1. RhNi3Cu4 in I4/mmm: MACE-MPA-0 (machine-learned potential) lowest optical phonon at the zone centre (negative if imaginary) 116.7 cm⁻¹
2. FeCo3Ni in P21/m: EAM (force field) lowest optical phonon at the zone centre (negative if imaginary) 150.8 cm⁻¹
3. C28H14Cl2N4 in P-1, (001) in-plane biaxial strain of +1.5%: rVV10 lowest optical phonon at the zone centre (negative if imaginary) 49.92 cm⁻¹
4. Ni3Ag2Al in C2/m: DFT-PBEsol lowest optical phonon at the zone centre (negative if imaginary) 105.6 cm⁻¹
5. Hf3Pt in Pm-3n: DFT-PBEsol lowest optical phonon at the zone centre (negative if imaginary) 74.18 cm⁻¹
6. NiAgCu2In2 in P3m1: DFT-PBEsol lowest optical phonon at the zone centre (negative if imaginary) 54.59 cm⁻¹
7. Sc2AuIn in P4/mmm: PET-MAD-S 1.6 (machine-learned potential) lowest optical phonon at the zone centre (negative if imaginary) 65.27 cm⁻¹
8. InAl3As3Bi in Amm2: SevenNet-l3i5 (machine-learned potential) lowest optical phonon at the zone centre (negative if imaginary) 39.34 cm⁻¹
9. In5P2Sb3 in Imm2: PET-OMAD-S (machine-learned potential) lowest optical phonon at the zone centre (negative if imaginary) 35.13 cm⁻¹
10. Rh7Tl in Fm-3m: DFT-HSE06 lowest optical phonon at the zone centre (negative if imaginary) 81.84 cm⁻¹
11. Zn2SiTe4 in I-42m: DFT-r2SCAN lowest optical phonon at the zone centre (negative if imaginary) 59.68 cm⁻¹
12. cubic double perovskite barium yttrium niobate, (001) in-plane biaxial strain of +1.6%: DFT-PBEsol lowest optical phonon at the zone centre (negative if imaginary) -100.6 cm⁻¹
13. Ba2SbGeAs in P21/m: PET-OMat-S (machine-learned potential) lowest optical phonon at the zone centre (negative if imaginary) 39.17 cm⁻¹
14. ZnInSbSe in R3m: SevenNet-l3i5 (machine-learned potential) lowest optical phonon at the zone centre (negative if imaginary) 40.42 cm⁻¹
15. Zr2TiWN4 in C2/m: PET-OMat-S (machine-learned potential) lowest optical phonon at the zone centre (negative if imaginary) -82.21 cm⁻¹
16. MoTeSe in Pmn21: DFT (LDA) lowest optical phonon at the zone centre (negative if imaginary) 105.5 cm⁻¹